{"formula": "zirconium ruthenium palladium silicide Zr₂Ru₃PdSi₃", "sg": "Amm2", "case": "point defect V_{Ru}× (site 2 of 2), 36-atom cell", "xc": "HSE06 hybrid DFT", "density of states within about 0.4 eV of the Fermi level [states/eV per atom]": 0.353}
{"formula": "ScAgGa", "sg": "P-6m2", "xc": "DFT (PBEsol)", "density of states within about 0.4 eV of the Fermi level [states/eV per atom]": 0.648, "shear modulus (Hill average) [GPa]": 51.11, "Young's modulus (Hill average) [GPa]": 130.2, "elastic constant C11 [GPa]": 198.1, "elastic constant C12 [GPa]": 76.60, "elastic constant C13 [GPa]": 56.91}
{"formula": "perovskite TiYO₃", "case": "point defect Cl_{O} (5-fold site), 1 in 24", "xc": "DFT (PBEsol)", "remark": "doubtful: the moment doesn't fit the electron count, so bands are partly filled on this k-mesh", "density of states within about 0.4 eV of the Fermi level [states/eV per atom]": 0.433, "spin polarisation near the Fermi level [%]": 49.98, "net spin moment of the cell [μB]": 8.541, "largest spin moment on one atom [μB]": 0.719}
{"formula": "Ta3WIr4", "sg": "Pmmm", "case": "Pt substituting for Ir (next to 4 Ir, 6 Ta and 2 W), 1 in 16", "xc": "r2SCAN+SOC", "density of states within about 0.4 eV of the Fermi level [states/eV per atom]": 0.600}
{"formula": "niobium boride Nb₃B₂", "sg": "P4/mbm", "xc": "DFT (PBEsol)", "density of states within about 0.4 eV of the Fermi level [states/eV per atom]": 0.310}
{"formula": "calcium zinc platinum germanide CaZnPtGe₂", "sg": "I4̄m2", "xc": "HSE06 hybrid DFT", "density of states within about 0.4 eV of the Fermi level [states/eV per atom]": 0.271}
{"formula": "Ti2TaC2N", "sg": "P-3m1", "case": "neutral Ta vacancy, 24-atom cell", "xc": "r2SCAN meta-GGA", "density of states within about 0.4 eV of the Fermi level [states/eV per atom]": 0.192}
{"formula": "Ta-V-Al compound TaVAl₆", "sg": "P4/mmm", "case": "point defect Ti_{Ta}, 1 in 4", "xc": "M06-SX", "density of states within about 0.4 eV of the Fermi level [states/eV per atom]": 0.127}
{"formula": "SnTaS₃Se", "sg": "P3m1", "case": "point defect V_{S}× (site 2 of 3), 24-atom cell", "xc": "HISS+SOC", "remark": "doubtful", "density of states within about 0.4 eV of the Fermi level [states/eV per atom]": 0.237}
{"formula": "NiAs-type SnAu", "case": "point defect Si_{Sn}, 4.17% Si", "xc": "SCAN", "remark": "doubtful", "density of states within about 0.4 eV of the Fermi level [states/eV per atom]": 0.400}
{"formula": "Pt2Cu13", "sg": "P-1", "xc": "HISS", "density of states within about 0.4 eV of the Fermi level [states/eV per atom]": 0.236}
{"formula": "gold indium tin antimonide Au₄In₃Sn₃Sb₂", "sg": "Cm", "xc": "r2SCAN meta-GGA", "density of states within about 0.4 eV of the Fermi level [states/eV per atom]": 0.378}
{"formula": "Ag3Cu4", "sg": "R-3m", "case": "Mg substituting for Ag (next to 12 Ag), 8.33% Mg", "xc": "r2SCAN meta-GGA", "density of states within about 0.4 eV of the Fermi level [states/eV per atom]": 0.274}
{"formula": "Y-Rh-Pd compound Y₅Rh₂Pd", "sg": "Fmmm", "xc": "HSEsol", "density of states within about 0.4 eV of the Fermi level [states/eV per atom]": 0.681}
{"formula": "Ca2TiPt3Si4", "sg": "P-4m2", "xc": "BEEF-vdW", "density of states within about 0.4 eV of the Fermi level [states/eV per atom]": 0.487}
{"formula": "Nb-Mn-Pt compound Nb₂Mn₃Pt", "sg": "R3̄m", "case": "point defect Mn_{Pt}×, 24-atom cell", "xc": "DFT (PBEsol)", "density of states within about 0.4 eV of the Fermi level [states/eV per atom]": 1.204, "spin polarisation near the Fermi level [%]": -0.77, "largest spin moment on one atom [μB]": 1.149}